DFT results

We ran r2SCAN+rVV10 on a neutral Tl vacancy (site 1 of 2) in Tl2O (space group R-3m) (24-atom cell) and found that its mean outward shift of the defect site's first shell of neighbours is 0.220 Å and its largest shift of a host atom is 0.220 Å.
We ran r2SCAN on a neutral O vacancy (next to 1 Bi, 1 In and 1 Ir) in IrIn2BiO8 (space group Cmmm) (24-atom cell) (remark: not the ground state) and found that its mean outward shift of the defect site's first shell of neighbours is 0.010 Å and its largest shift of a host atom is 0.572 Å.
We ran r2SCAN on a neutral missing Sn atom in La₆NiSn₂ (space group P31m, no. 157) (27-atom supercell) (remark: doubtful: the cells may differ in a second way, such as a distortion that only some of them made, so their differences needn't come from the stated change) and found that its mean outward shift of the defect site's first shell of neighbours is 0.001 Å and its largest shift of a host atom is 0.576 Å.
We ran r2SCAN on a neutral Ti vacancy in Hf3TiC4 (space group Pmmm) (32-atom cell) and found that its mean outward shift of the defect site's first shell of neighbours is 0.131 Å and its largest shift of a host atom is 0.167 Å.
We ran r2SCAN on a neutral missing As atom in Sc₄BiAsSe₂ (space group P2/m, no. 10) (32-atom supercell) and found that its mean outward shift of the defect site's first shell of neighbours is 0.177 Å and its largest shift of a host atom is 0.215 Å.
When a neutral missing Al atom (site 2 of 3) in In₄GaAl₃N₈ (space group Cm, no. 8) (32-atom supercell) is calculated with r2SCAN (remark: doubtful: the cell, or its vacuum, may be too small for this result), the mean outward shift of the defect site's first shell of neighbours is 0.467 Å and the largest shift of a host atom is 0.881 Å.
We ran r2SCAN on a neutral P vacancy in Cs2MgCdP2 (space group P-4m2) (24-atom cell) and found that its mean outward shift of the defect site's first shell of neighbours is -0.081 Å and its largest shift of a host atom is 0.293 Å.
When a neutral missing Te atom in altaite (lead(II) telluride) (32-atom supercell) is calculated with r2SCAN, the mean outward shift of the defect site's first shell of neighbours is -0.151 Å and the largest shift of a host atom is 0.570 Å.
We ran r2SCAN+D3(BJ) on a neutral missing Se atom (site 1 of 5) in HfTi₄Se₅Te₅ (space group P3m1, no. 156) (45-atom supercell) and found that its mean outward shift of the defect site's first shell of neighbours is 0.370 Å and its largest shift of a host atom is 0.379 Å.
When a neutral missing Fe atom (next to 4 Fe and 4 Mn) in MnFe₃Co (space group I4mm, no. 107) (25-atom supercell) is calculated with PBEsol, the mean outward shift of the defect site's first shell of neighbours is -0.092 Å and the largest shift of a host atom is 0.103 Å.
We ran PBEsol on a neutral missing Y atom in YCoSb₂ (space group P4/nmm, no. 129) (32-atom supercell) and found that its mean outward shift of the defect site's first shell of neighbours is -0.028 Å and its largest shift of a host atom is 0.076 Å.
When a neutral missing Mg atom (14-fold site) in Mg₈YAg₄ (space group C2/m, no. 12) (26-atom supercell) is calculated with r2SCAN, the mean outward shift of the defect site's first shell of neighbours is -0.004 Å and the largest shift of a host atom is 0.174 Å.
When a neutral Sn vacancy (site 4 of 4) in Sn2Ge3 (space group Cm) (30-atom cell) is calculated with r2SCAN, the mean outward shift of the defect site's first shell of neighbours is -0.326 Å and the largest shift of a host atom is 0.387 Å.
We ran PBEsol on a neutral Al vacancy in FeAl (space group Imma) (36-atom cell) and found that its mean outward shift of the defect site's first shell of neighbours is -0.053 Å and its largest shift of a host atom is 0.164 Å.
When a neutral missing Pt atom (site 2 of 3) in Ba₂Pt₄NiGe₃ (space group P4̄m2, no. 115) (30-atom supercell) is calculated with r2SCAN, the mean outward shift of the defect site's first shell of neighbours is 0.050 Å and the largest shift of a host atom is 0.198 Å.
We ran r2SCAN on a neutral O vacancy in PbRu2O6 (space group P-31m) (27-atom cell) and found that its mean outward shift of the defect site's first shell of neighbours is -0.056 Å and its largest shift of a host atom is 0.202 Å.